Task: estimate the HSE06 result for Ti2Ni4ZnAl (P-3m1, no. 164) (uniaxial strain ∥ [1-100]: -2.4%).
Answer: near-Fermi-level density of states (DOS, window half-width ≈ 0.2 eV) 0.600 states/eV per atom, elastic strain energy 3.260 meV atom⁻¹ and σ_uniaxial (tensile > 0) -3.715 GPa

Q: What does optB88-vdW give for Hf4TlGaN2 (P-6m2, no. 187)?
A: The near-Fermi-level density of states (DOS, window half-width ≈ 0.2 eV) is 0.311 states/eV per atom.

Task: estimate the B3PW91 result for PtZrSnSe6 (P-31m, no. 162) (remark: doubtful: it includes the strain energy of another functional's geometry).
Answer: total energy with respect to the P312-ordered phase -47.21 meV atom⁻¹

Task: estimate the r2SCAN result for CsTl2NbTe4 (I-42m, no. 121).
Answer: formation energy from the elements -0.64 eV/atom

Task: estimate the r2SCAN result for V2Ti3Si4 (P2_1/c, no. 14).
Answer: near-Fermi-level density of states (DOS, window half-width ≈ 0.4 eV) 0.469 states/eV per atom

Task: estimate the AM05 result for Ti5Mo4Ir (P4/mmm).
Answer: near-Fermi-level density of states (DOS, window half-width ≈ 0.2 eV) 1.301 states/eV per atom

Q: What does PBEsol give for Mg5SnSTeSe4 (Cm, no. 8)?
A: The mh* (harmonic average over directions) is 0.414 m0.

Task: estimate the HSE06 result for GeSb (Pmna) (on the lattice of SnSb).
Answer: calculated E_gap 0.00 eV

Task: estimate the MACE-MPA-0 (machine-learned potential) result for In4BP5 (I-4m2, no. 119).
Answer: mean atomic volume 23.3 Å3/atom

Task: estimate the r2SCAN result for Cu4P3S4 (P-1) (on the lattice of Cu4P3Se4).
Answer: effective mass of electrons 0.54 m0

Task: estimate the PBEsol result for Na2AgAsSeS3 (Cm, no. 8).
Answer: formation energy from the elements -0.48 eV/atom

Q: What does rVV10 give for Mn2CoGe (P4/mmm)?
A: The near-Fermi-level density of states (DOS, window half-width ≈ 0.2 eV) is 0.788 states/eV per atom, the average band velocity magnitude at EF is 2.150 10⁵ m/s, the spin polarization P close to the Fermi level is -33.12 %, the G_Hill is 92.85 GPa, the Young's modulus (Voigt–Reuss–Hill average) is 237.8 GPa and the elastic modulus C11 is 256.8 GPa.